Calculated properties

According to DFT-PBEsol, hexagonal zirconium monophosphide in P6₃/mmc, No. 194 has a density of 5.60 g/cm³ and a states at Fermi level of 0.28 per eV per atom. In experiments on it, the density is 5.57 g/cm³ (β, X-ray). At the DFT-r2SCAN level, the Dy-Tl compound DyTl in Pm-3m, No. 221 shows a density of 11.39 g/cm³, an energy above competing phases of 21 meV/atom and a states at Fermi level of 0.68 per eV per atom. According to DFT-r2SCAN, strontium hydride fluoride in P-62m, No. 189 has a density of 4.23 g/cm³, an energy above competing phases of 41 meV/atom and a cohesive energy of 4.08 eV/atom. According to DFT-r2SCAN, CsGa₃Ge₃Te₂ in Amm2, No. 38 has a density of 5.17 g/cm³, a cohesive energy of 3.12 eV/atom and a states at Fermi level of 0.366 per eV per atom. According to DFT-r2SCAN, niobium dioxyfluoride in Cc, No. 9 has a density of 4.04 g/cm³ and a cohesive energy of 6.21 eV/atom. In the lab, NbO2F (cubic, Pm-3m) shows a density of 4 g/cm³ (298 K). At the DFT-r2SCAN level, TiTaS₄ (titanium tantalum sulfide) in P-3m1, No. 164 shows a density of 4.89 g/cm³, an energy above competing phases of 16 meV/atom, a cohesive energy of 5.42 eV/atom and a states at Fermi level of 0.38 per eV per atom. At the DFT-r2SCAN level, W7ReAlSi3 in C2 shows a density of 15.14 g/cm³, an energy above competing phases of 108 meV/atom, a cohesive energy of 6.84 eV/atom and a states at Fermi level of 0.40 per eV per atom. At the r2SCAN+rVV10 level, RbAg₂VS₄ (rubidium silver vanadium sulfide) in I-42m, No. 121 shows a density of 4.25 g/cm³, an energy above competing phases of 29 meV/atom and a cohesive energy of 3.82 eV/atom. According to DFT-r2SCAN, YCuSe₂ (yttrium copper selenide) in P3m1, No. 156 has a density of 5.58 g/cm³, an energy above competing phases of 12 meV/atom and a cohesive energy of 4.69 eV/atom. As measured, YCuSe2 (trigonal, P-3) has a density of 5.57 g/cm³ (X-ray). At the DFT-r2SCAN level, Hg₂GeO₄ in Fddd, No. 70 shows a density of 8.60 g/cm³, an energy above competing phases of 2 meV/atom and a cohesive energy of 3.32 eV/atom. According to r2SCAN+rVV10, SbF3 in R3m has a density of 4.69 g/cm³, an energy above competing phases of 7 meV/atom and a cohesive energy of 3.87 eV/atom. When SbF3 (Ama2) is measured, the density is 4.38 g/cm³ (288 to 298 K) and the cohesive energy is 3.66 eV per atom (heats of formation). At the r2SCAN+rVV10 level, Ag3TeI in Pmmn shows a density of 6.24 g/cm³, a cohesive energy of 2.76 eV/atom and a states at Fermi level of 0.01 per eV per atom. At the DFT-r2SCAN level, Cs3ReN3 in C2/m shows a density of 5.87 g/cm³, an energy above competing phases of -12 meV/atom and a cohesive energy of 3.85 eV/atom. At the r2SCAN+rVV10 level, SnICl in Pnma shows a density of 4.93 g/cm³ and a cohesive energy of 2.97 eV/atom. According to DFT-r2SCAN, CaCdGe₂O₆ in R3, No. 146 has a density of 5.70 g/cm³, an energy above competing phases of 41 meV/atom and a cohesive energy of 4.82 eV/atom. At the DFT-r2SCAN level, LiAgZnS₂ (lithium silver zinc sulfide) in P3m1, No. 156 shows a density of 4.62 g/cm³, an energy above competing phases of 103 meV/atom and a cohesive energy of 3.15 eV/atom. At the r2SCAN+rVV10 level, AgGeBr₃ in R3c, No. 161 shows a density of 5.04 g/cm³, an energy above competing phases of 23 meV/atom and a cohesive energy of 2.82 eV/atom. At the DFT-r2SCAN level, the Yb-Bi compound Yb₂Bi in P6₃/mmc, No. 194 shows a density of 10.37 g/cm³, an energy above competing phases of 147 meV/atom, a cohesive energy of 2.81 eV/atom and a states at Fermi level of 0.70 per eV per atom. According to r2SCAN+rVV10, the Nb-Pd compound Nb₂Pd in Fmmm, No. 69 has a density of 9.73 g/cm³, an energy above competing phases of -16 meV/atom, a cohesive energy of 6.24 eV/atom and a states at Fermi level of 0.65 per eV per atom. According to r2SCAN+rVV10, the Ba-Mg-Pt compound BaMg₄Pt in Cmcm, No. 63 has a density of 4.59 g/cm³, an energy above competing phases of 61 meV/atom, a cohesive energy of 2.97 eV/atom and a states at Fermi level of 0.64 per eV per atom. At the r2SCAN+rVV10 level, PbGe₅Te₆ in Cm, No. 8 shows a density of 6.45 g/cm³, an energy above competing phases of 40 meV/atom and a cohesive energy of 3.30 eV/atom. According to DFT-r2SCAN, Li₄Ba₃Si₂N₆ in C2/m, No. 12 has a density of 4.79 g/cm³, an energy above competing phases of 20 meV/atom and a cohesive energy of 4.34 eV/atom. According to DFT-r2SCAN, La₂Ga₂I (lanthanum gallium iodide) in P-6m2, No. 187 has a density of 6.36 g/cm³, an energy above competing phases of 11 meV/atom, a cohesive energy of 4.05 eV/atom and a states at Fermi level of 0.48 per eV per atom. According to DFT-r2SCAN, lithium phosphide in P6/mmm, No. 191 has a density of 1.09 g/cm³, an energy above competing phases of 108 meV/atom and a cohesive energy of 2.72 eV/atom. As measured, Li3P (Na3As type, P63/mmc) has a density of 1.43 g/cm³ (298 K). According to DFT-r2SCAN, ordered SiTe₀.₅S₁.₅ in C2, No. 5 has a density of 3.01 g/cm³, an energy above competing phases of 48 meV/atom and a cohesive energy of 3.96 eV/atom. According to DFT-r2SCAN, Si₂B₃O₄N₃ in P1, No. 1 (no spin) has a density of 2.39 g/cm³ and a cohesive energy of 6.63 eV/atom. According to DFT-r2SCAN, NbOsSb in F-43m has a density of 11.28 g/cm³, an energy above competing phases of -149 meV/atom and a cohesive energy of 6.09 eV/atom. According to r2SCAN+rVV10, barium cyanamide in Immm, No. 71 has a density of 3.93 g/cm³, an energy above competing phases of 33 meV/atom and a cohesive energy of 5.84 eV/atom. Experiment gives BaCN2 (orthorhombic, Pn21a or Pnma) a density of 3.11 g/cm³ (single crystal, X-ray density, X-ray diffraction). According to DFT-r2SCAN, ZrNbGe (zirconium niobium germanide) in I4/mmm, No. 139 has a density of 7.63 g/cm³, an energy above competing phases of -62 meV/atom, a cohesive energy of 6.11 eV/atom and a states at Fermi level of 0.45 per eV per atom. According to r2SCAN+rVV10, Mg₂Zn₂Nb₂O₉ (magnesium zinc niobium oxide) in P-3c1, No. 165 (no spin) has a density of 5.26 g/cm³ and a cohesive energy of 5.73 eV/atom. According to DFT-r2SCAN, Na₃O(NO₂) in Amm2, No. 38 has a density of 2.25 g/cm³, an energy above competing phases of 79 meV/atom and a cohesive energy of 3.42 eV/atom. As measured, Na3O(NO2) (anti-perovskite type, Pm-3m) has a density of 2.2 g/cm³ (measured density). According to DFT-r2SCAN, Na₃GaAl₂F₁₂ (sodium gallium aluminum fluoride) in P1, No. 1 has a density of 2.86 g/cm³, an energy above competing phases of 33 meV/atom and a cohesive energy of 4.69 eV/atom.